Computed values

DFT-r2SCAN gives ordered Cd0.8Zn0.2S [I-4, No. 82] (temperature: 300) a lattice thermal conductivity along c at 300 K by the Boltzmann equation in r2SCAN of 7.70 W/(m K).

DFT-r2SCAN gives the (101) surface of ZrTaSb [Pnma] a surface energy of 1.53 J/m2.

r²SCAN+U gives spinel MgO4Rh2 a formation energy of -1.58 eV/atom.

DFT-r2SCAN predicts that Ca3Cu6Ga5 [Immm, No. 71] has a bulk modulus of 76 GPa.

DFT-r2SCAN predicts that Nb3S4 [P63/m, No. 176] has a density of 4.95 g/cm³, an energy above competing phases of -21 meV/atom, a cohesive energy of 5.75 eV/atom and a states at Fermi level of 0.48 per eV per atom.

Boltzmann equation in the hybrid HSE06 predicts that PbTi2O6 [C2/m] has a share of the lattice thermal conductivity that is tunnelling between modes at 300 K by the Boltzmann equation in HSE06 of 9.97 %, a ratio of the best direction's lattice thermal conductivity to the worst's at 300 K by the Boltzmann equation in HSE06 of 1.50, a lattice thermal conductivity in its worst direction at 300 K by the Boltzmann equation in HSE06 of 4.53 W/(m K), a mean width of the phonons, as a share of their frequency, at 300 K by the Boltzmann equation in HSE06 of 3.26 %, a mean lattice thermal conductivity at 300 K by the Boltzmann equation in HSE06 of 5.41 W/(m K) and a mean lattice thermal conductivity in HSE06 at 300 K in grains of 20 nm of 3.01 W/(m K).

Meep, on r²SCAN gives Ta4FeGa [P4/mcc] (gap: HSE06) a mask's difference in best focus between two pitches of 5.4 nm and a contrast of the mask's dense lines of 95.1 %.

DFT-HSE06 predicts that FNbO7Ta2 [Cmmm, No. 65] has a calculated least direct gap of 3.86 eV.

DFT-r2SCAN gives the (120) surface plane of NaO6Se2Y [Pna21, No. 33] a surface energy of 0.41 J/m2.

DFT-r2SCAN gives Al2O7Si2 [P21/c, No. 14] a formation energy of -3.12 eV/atom. As measured, Al2O7Si2 (metakaolinite) has a formation enthalpy of -792.7 kcal/mol (298 K).

DFT-r2SCAN predicts that CoFe5Ga2 [Pbam, No. 55] has a formation energy of -0.13 eV/atom.

r²SCAN with the gap of HSE06, with independent particles gives CaIr2O6 [P-31m, No. 162] a film's extinction coefficient k at 193 nm of 0.48 and a film's refractive index n at 193 nm of 2.20.

DFT-r2SCAN gives Co2Fe [I4/mmm, No. 139] a width of the hyperbolic range of photon energy of 0.00 eV, a chroma C* of 6, a lightness L* of 75.1, a redness a* of 6, a yellowness b* of 0.0 and a least plasma energy over polarisations of 7.01 eV.

Boltzmann equation in r²SCAN predicts that Mo3N2 [C2/m, No. 12] (temperature: 300) has a mean width of the phonons, as a share of their frequency, at 300 K by the Boltzmann equation in r2SCAN of 0.81 % and a share of the lattice thermal conductivity that is tunnelling between modes at 300 K by the Boltzmann equation in r2SCAN of 1.53 %.

DFT-r2SCAN predicts that AuCaSn [Imm2, No. 44] has a magnetic moment of 0.00 μB/atom.

DFT-HSE06 gives Ag2CdSnTe4 [I-4, No. 82] a formation energy of -0.33 eV/atom.

the Bethe-Salpeter equation for an X-ray absorption spectrum (on r²SCAN's bands) gives beta-Na2S2 a cross-section at the first peak of the S K edge by the Bethe-Salpeter equation of 0.37 Mb.

DFT-r2SCAN gives In6LiZr [P4/mmm, No. 123] a magnetic moment of 0.00 μB/atom.

Meep, on r²SCAN+U with the gap of HSE06 gives Mg2VO3 [P-3m1] a wire-grid extinction ratio at 193 nm of 2.2 dB and a wire-grid transmittance at 193 nm of 84 %.

AMSET without the carriers' screening of phonons (r²SCAN's bands fitted to HSE06's, with spin-orbit coupling) predicts that LuOPZn [R-3m, No. 166] has a share of polar phonons in the pure crystal's scattering of holes at 900 K of 94 %, a ratio of the best axis's peak power factor with holes at 900 K by AMSET to the worst axis's at that doping of 79.5, a peak power factor with holes at 900 K by AMSET along the best axis of 18.8 μW/(cm K²), a conductivity with 10¹⁹ holes per cm³ at 900 K by AMSET of 15 S/cm and a mobility with 10¹⁹ holes per cm³ at 900 K by AMSET of 9 cm²/(V s).

Boltzmann equation in the hybrid HSE06, with Ba's mass set to 23 predicts that BBaF2GaO3 [P63/m, No. 176] (temperature: 300, mass of: Ba, mass: 23.0) has a share of the lattice thermal conductivity that is tunnelling between modes at 300 K by the Boltzmann equation in HSE06, with one element's mass changed of 14.19 %, a share of the heat-carrying phonons' scattering that is by four-phonon collisions at 300 K by the Boltzmann equation in HSE06, with one element's mass changed of 11.8 %, a free path beyond which half of the heat is carried at 300 K by the Boltzmann equation in HSE06, with one element's mass changed of 14.4 nm, a lattice thermal conductivity along a at 300 K by the Boltzmann equation in HSE06, with one element's mass changed of 2.21 W/(m K), a lattice thermal conductivity along b at 300 K by the Boltzmann equation in HSE06, with one element's mass changed of 2.21 W/(m K) and a lattice thermal conductivity along c at 300 K by the Boltzmann equation in HSE06, with one element's mass changed of 2.10 W/(m K).

DFT-r2SCAN gives Cu3Ti2 [I4/mmm, No. 139] a shear modulus of 54 GPa and a Young's modulus of 145 GPa.

r²SCANh gives calcite-type BO3Sc [R-3c, No. 167] (remark: without LO-TO splitting) a highest zone-center phonon of 1253 cm-1.

r²SCAN0 predicts that Sr-hardystonite (O7Si2Sr2Zn) has a volume of 13.6 Å³/atom.

phonons alone in r²SCAN, at 300 K predicts that Ge3Ti5 [P63/mcm, No. 193] has a mean free path of electrons at 300 K in r2SCAN, with any correction for spin-orbit coupling of 4.4 nm and a phonon-limited resistivity at 300 K in r2SCAN, with any correction for spin-orbit coupling of 56.16 μΩ cm.

DFT-r2SCAN predicts that InPd2Ti [Fm-3m, No. 225] has a density of 9.51 g/cm³, an energy above competing phases of -26 meV/atom, a cohesive energy of 4.44 eV/atom and a states at Fermi level of 0.84 per eV per atom.

DFT-r2SCAN predicts that the (10-10) surface of Fe4AlGe [P3m1] has a surface energy of 1.77 J/m2.

Boltzmann equation in r²SCAN+U+rVV10 predicts that MoO3Y [Pnma, No. 62] (remark: without scattering by spins) has a lattice thermal conductivity in its worst direction at 300 K by the Boltzmann equation in r2SCAN+U of 1.88 W/(m K), a ratio of the best direction's lattice thermal conductivity to the worst's at 300 K by the Boltzmann equation in r2SCAN+U of 1.31, a mean lattice thermal conductivity at 300 K by the Boltzmann equation in r2SCAN+U of 2.20 W/(m K) and a mean lattice thermal conductivity in r2SCAN+U with dispersion forces at 300 K in grains of 20 nm of 1.68 W/(m K).

G0W0@r²SCAN (with r²SCAN's spin-orbit coupling added) gives Mg2ZnSeS2 [Cmc21] a calculated least direct gap by G0W0 with spin-orbit coupling of 4.50 eV and a calculated excess of the least direct gap over the band gap by G0W0 with spin-orbit coupling of 0.00 eV.

DFT-r2SCAN gives LaScZn4 [P6/mmm, No. 191] a shear modulus of 45 GPa and a Young's modulus of 112 GPa.

DFT-HSE06 predicts that Sr2TaN3 [C2/c] has a calculated least direct gap of 3.56 eV.

r²SCAN+D4 gives CdMoO6Te [P-421m, No. 113] a formation energy of -1.68 eV/atom.